Relaxed structures from a DFT study of Si on As's site next to Sn on Ga's site in GaAs (F-43m)

They can include metastable forms, forms that only their symmetry keeps from distorting, and reference structures, such as a clean host or a free molecule. Many lattices were held, and may come from another functional. Learned potentials proposed many of the starting structures, and made any amorphous part.

A supercell with the defect (107 As, 107 Ga, 1 Si and 1 Sn atoms), relaxed in r2SCAN:
216
Lattice="0 0 -17.0037 17.0042 0 0 0 -17.0043 0" pbc="T T T"
Ga 5.66 -17.002 -17.001
Ga 11.333 -17 -16.999
Ga 2.837 -14.179 -17.001
Ga 8.501 -14.169 -17.001
Ga 5.67 -11.338 -17
Ga 2.84 -8.506 -16.998
Ga 0.024 -5.689 -16.966
Ga 11.33 -5.668 -17.002
Ga 14.15 -2.812 -16.967
As 1.409 -15.576 -15.577
As 7.085 -15.587 -15.587
As 12.753 -15.585 -15.585
As 4.251 -12.754 -15.587
As 9.919 -12.752 -15.586
As 15.587 -12.753 -15.585
As 1.418 -9.921 -15.586
As 7.086 -9.919 -15.586
As 12.752 -9.92 -15.585
As 4.253 -7.085 -15.585
As 9.918 -7.086 -15.585
As 15.584 -7.095 -15.577
As 1.43 -4.251 -15.578
As 7.086 -4.251 -15.585
As 12.744 -4.254 -15.577
As 4.26 -1.424 -15.578
As 9.917 -1.416 -15.586
As 15.587 -1.404 -15.578
Ga 2.837 -17.002 -14.179
Ga 8.501 -17.001 -14.169
Ga 0.006 -14.163 -14.162
Ga 5.669 -14.17 -14.169
Ga 11.335 -14.169 -14.169
Ga 2.838 -11.338 -14.169
Ga 8.502 -11.337 -14.169
Ga 14.171 -11.338 -14.17
Ga 0.002 -8.51 -14.162
Ga 5.669 -8.503 -14.169
Ga 11.336 -8.503 -14.169
Ga 2.834 -5.672 -14.164
Ga 8.501 -5.668 -14.17
Ga 14.17 -5.669 -14.164
Ga -0.001 -2.835 -14.174
Ga 5.675 -2.829 -14.164
Ga 11.329 -2.832 -14.163
Ga 14.166 0 -14.164
As 4.251 -15.587 -12.754
As 9.919 -15.585 -12.753
As 15.587 -15.585 -12.752
As 7.085 -12.753 -12.753
As 12.753 -12.753 -12.753
As 4.252 -9.919 -12.752
As 9.919 -9.919 -12.753
As 15.586 -9.922 -12.751
As 7.085 -7.085 -12.753
As 12.752 -7.086 -12.752
As 4.253 -4.251 -12.753
As 9.917 -4.252 -12.751
As 15.588 -4.25 -12.752
As 1.418 -1.416 -12.757
As 1.419 -12.748 -12.748
As 1.418 -7.089 -12.749
As 7.09 -1.415 -12.748
As 12.749 -1.416 -12.749
Ga 5.669 -17.001 -11.337
Ga 11.334 -17.003 -11.335
Ga 2.838 -14.169 -11.337
Ga 8.502 -14.169 -11.336
Ga 14.17 -14.17 -11.337
Ga 0.001 -11.335 -11.335
Ga 5.669 -11.337 -11.336
Ga 11.336 -11.337 -11.336
Ga 2.835 -8.505 -11.335
Ga 8.502 -8.503 -11.336
Ga 14.169 -8.504 -11.336
Ga 0 -5.67 -11.337
Ga 5.669 -5.668 -11.337
Ga 11.335 -5.67 -11.337
Ga 2.835 -2.832 -11.341
Ga 8.503 -2.833 -11.335
Ga 14.169 -2.835 -11.337
Ga 0.003 0.001 -11.34
As 1.418 -15.586 -9.921
As 7.085 -15.586 -9.919
As 12.752 -15.585 -9.92
As 4.252 -12.752 -9.919
As 9.919 -12.753 -9.919
As 15.586 -12.751 -9.922
As 1.419 -9.921 -9.921
As 7.085 -9.919 -9.919
As 12.752 -9.919 -9.92
As 4.253 -7.086 -9.92
As 9.919 -7.086 -9.92
As 15.587 -7.087 -9.921
As 1.418 -4.251 -9.922
As 7.087 -4.252 -9.922
As 12.751 -4.251 -9.921
As 4.252 -1.417 -9.921
As 9.917 -1.415 -9.922
As 15.587 -1.416 -9.922
Ga 2.839 -17 -8.505
Ga 8.503 -17.003 -8.504
Ga 14.17 -17.002 -8.508
Ga 0.002 -14.163 -8.509
Ga 5.669 -14.169 -8.503
Ga 11.336 -14.169 -8.502
Ga 2.836 -11.335 -8.504
Ga 8.502 -11.337 -8.502
Ga 14.169 -11.337 -8.504
Ga -0.001 -8.511 -8.51
Ga 5.669 -8.503 -8.503
Ga 11.334 -8.504 -8.504
Ga 2.836 -5.668 -8.508
Ga 8.502 -5.67 -8.504
Ga 14.165 -5.673 -8.509
Ga 0.002 -2.832 -8.509
Ga 5.676 -2.833 -8.509
Ga 11.327 -2.835 -8.511
As 4.253 -15.585 -7.085
As 9.918 -15.585 -7.086
As 15.584 -15.577 -7.095
As 7.085 -12.753 -7.086
As 12.752 -12.752 -7.086
As 1.418 -12.749 -7.089
As 4.253 -9.92 -7.086
As 9.919 -9.92 -7.086
As 15.587 -9.921 -7.087
As 1.421 -7.098 -7.098
As 7.086 -7.086 -7.087
As 12.752 -7.087 -7.087
As 4.261 -4.254 -7.095
As 9.917 -4.251 -7.087
As 15.586 -4.252 -7.095
As 1.418 -1.416 -7.089
As 7.089 -1.416 -7.089
As 12.74 -1.412 -7.099
Ga 0.023 -16.967 -5.689
Ga 11.33 -17.002 -5.668
Ga 2.834 -14.165 -5.672
Ga 8.501 -14.17 -5.668
Ga 14.17 -14.164 -5.668
Ga 0 -11.338 -5.669
Ga 5.669 -11.337 -5.668
Ga 11.335 -11.337 -5.669
Ga 2.836 -8.508 -5.668
Ga 8.502 -8.504 -5.669
Ga 14.165 -8.51 -5.673
Ga 5.675 -5.669 -5.668
Ga 11.329 -5.674 -5.673
Ga 16.986 -5.702 -5.701
Ga 14.136 -2.853 -5.703
Ga 2.871 -2.812 -5.689
Ga 8.501 -2.835 -5.67
Ga 5.675 -0.001 -5.672
As 1.431 -15.58 -4.25
As 7.086 -15.585 -4.251
As 12.743 -15.577 -4.254
As 4.253 -12.753 -4.251
As 9.916 -12.751 -4.253
As 15.588 -12.753 -4.25
As 1.418 -9.922 -4.251
As 7.088 -9.922 -4.253
As 12.751 -9.921 -4.251
As 4.261 -7.095 -4.254
As 9.917 -7.087 -4.252
As 15.586 -7.095 -4.253
As 1.482 -4.33 -4.328
As 7.086 -4.251 -4.251
As 12.743 -4.253 -4.253
As 4.26 -1.404 -4.251
As 9.916 -1.416 -4.251
As 15.508 -1.352 -4.331
Ga 14.137 -5.702 -2.853
Ga 14.15 -16.967 -2.811
Ga 0 -14.176 -2.834
Ga 5.675 -14.164 -2.829
Ga 11.329 -14.163 -2.832
Ga 2.835 -11.341 -2.831
Ga 8.503 -11.335 -2.833
Ga 14.169 -11.338 -2.834
Ga 0.003 -8.51 -2.831
Ga 5.676 -8.51 -2.832
Ga 11.328 -8.511 -2.835
Ga 2.871 -5.689 -2.81
Ga 8.501 -5.67 -2.834
Sn 0.047 -2.786 -2.787
Ga 5.664 -2.835 -2.835
Ga 11.329 -2.832 -2.832
Ga 2.826 -0.012 -2.812
Ga 8.498 0.001 -2.831
As 4.261 -15.577 -1.425
As 9.917 -15.586 -1.417
As 15.588 -15.58 -1.403
As 1.418 -12.757 -1.416
As 7.09 -12.748 -1.416
As 12.749 -12.749 -1.416
As 4.252 -9.921 -1.417
As 9.917 -9.921 -1.416
As 15.588 -9.922 -1.416
As 1.419 -7.089 -1.415
As 7.089 -7.089 -1.416
As 12.74 -7.098 -1.413
As 4.26 -4.251 -1.404
As 9.916 -4.251 -1.416
As 15.51 -4.33 -1.352
As 7.081 -1.416 -1.416
As 12.75 -1.416 -1.416
Si 1.51 -1.323 -1.324
Ga 14.167 -14.165 0
Ga 0.003 -11.342 0.001
Ga 11.334 -11.336 0.001
Ga 8.503 -8.505 0.001
Ga 14.171 -8.508 0.002
Ga 5.675 -5.673 0
Ga 2.824 -2.814 -0.011
Ga 8.497 -2.832 0
Ga 0.023 -0.011 -0.009
